According to r2SCAN, GeIrS [P21/c, No. 14] (carriers: holes, per-atom: 0.02) has a r2SCAN superconducting transition temperature at a doping of 0.02 holes per atom of 0.0 K, a superconducting Tc from an anisotropic r2SCAN calculation at a hole concentration of 0.02 per atom of 0.0 K, a r2SCAN electron-phonon coupling constant λ at a doping of 0.02 holes per atom of 0.20 and an Allen–Dynes log-average phonon frequency (0.02 holes/atom, r2SCAN) of 21.8 meV.